Calculated properties

[r2SCAN] ordered Ta2W0.5Mo2.5 (space group P4/mmm), neutral vacancy on the Ta sublattice (VTa) (site 2 of 2), 40-atom supercell, elemental reference states: formation energy E_f = 5.10 eV